We ran r2SCAN+rVV10 with HSE06 band edges on a film of rock-salt LiI(100) on zircon-type NbBO4(110) and found that its band offset VBM(LiI) − VBM(NbBO4) is 2.83 eV and its band offset CBM(LiI) − CBM(NbBO4) is 3.49 eV.